- V7Rh (I4/mmm), substitutional Zr on the vanadium site (Zr_V) (next to 1 Rh and 13 V), 1 out of 28: r2SCAN substitution energy 1.54 eV
- MgZn7O8 (C2/m), substitutional Al on the Zn site (AlZn) (site 1 of 4), 1 out of 21: HSE06 (remark: doubtful: it includes the strain energy of another functional's geometry) substitution energy -2.08 eV
- Ga5AlPSb5 (P1), substitutional Se on the Sb site (SeSb) (site 5 of 5), 1 out of 10: PET-OMat-S (machine-learned potential) substitution energy -0.67 eV
- HfTiTa2Ge2 (I4mm), Pb substituting for Ta, 1 in 10: r2SCAN+SOC (remark: doubtful: it includes the strain energy of another functional's geometry) substitution energy 2.92 eV
- TiCoGe (P31m), Bi substituting for Co, 1 in 9: optB88-vdW (remark: doubtful: it includes the strain energy of another functional's geometry) substitution energy 3.19 eV
- CuInSi2O6 (R3), substitutional Ag on the Cu site (AgCu), 1 out of 4: r2SCAN substitution energy 0.74 eV
- 1T-palladium ditelluride, substitutional Cr on the Pd site (CrPd), 1 out of 9: PET-OMat-S (machine-learned potential) substitution energy 0.63 eV
- MgCu2-type NdPt2, substitutional Y on the Nd site (YNd), 1 out of 8: PBEsol substitution energy -0.20 eV
- Ca5Hg3 (Fmmm), Ga substituting for Hg (9-fold site), 1 in 12: PET-OMat-S (machine-learned potential) substitution energy 0.22 eV
- Zn4Se3Te (Amm2), substitutional Sb on the Te site (SbTe), 1 out of 4: PET-OMAD-S (machine-learned potential) substitution energy 1.43 eV
- Sc3ZrSn2 (P-4m2), substitutional Hf on the Zr site (HfZr), 1 out of 4: r2SCAN substitution energy 0.30 eV
- Ru5PdGa6 (C2/m), substitutional Pb on the Ga site (PbGa) (next to 6 Ga, 1 Pd and 7 Ru), 1 out of 12: PET-OMat-S (machine-learned potential) substitution energy 2.03 eV
- V3Cr5 (Cmmm), substitutional Nb on the vanadium site (Nb_V) (site 1 of 2), 1 out of 12: TM (remark: doubtful: it includes the strain energy of another functional's geometry) substitution energy 0.67 eV
- chalcopyrite MgSiAs2 (I-42d), Ag substituting for Si, 1 in 16: PET-OMat-S (machine-learned potential) substitution energy 2.26 eV
- TiV2Ir (F-43m), substitutional Nb on the vanadium site (Nb_V) (next to 4 Ti and 4 V), 1 out of 16: HSE06 substitution energy 0.30 eV
- CrPt2Pd (P4/mmm), substitutional Co on the Cr site (CoCr), 1 out of 8: SevenNet-0 (machine-learned potential) substitution energy 0.59 eV
- magnesium sesquicarbide (C2/m), substitutional Sb on the Mg site (SbMg), 1 out of 24: r2SCAN substitution energy 4.89 eV
- dinickel silicide (P-62m), substitutional Al on the Si site (AlSi) (11-fold site), 1 out of 9: r2SCAN substitution energy 0.27 eV
- Sr3Zn2Sn4 (C2/m), substitutional Sb on the Sn site (SbSn) (3-fold site), 1 out of 12: HSE06 substitution energy -0.23 eV
- In6N3PAs2 (Cm), C substituting for N (site 2 of 3), 1 in 9: LDA (remark: doubtful: it includes the strain energy of another functional's geometry) substitution energy 2.48 eV
- CoSn2 (I4/mcm), Nb substituting for Sn, 1 in 16: PBEsol substitution energy 0.36 eV
- Pt3Al (P4/mbm), Nb substituting for Pt (site 3 of 3), 1 in 24: r2SCAN substitution energy -0.91 eV
- MgCd6Se3Te4 (R3m), In substituting for Cd (site 5 of 6), 1 in 18: PBEsol substitution energy 0.64 eV
- SrTl2O2 (R-3m), substitutional In on the Tl site (InTl), 1 out of 14: vdW-DF2 (remark: doubtful: it includes the strain energy of another functional's geometry) substitution energy -0.12 eV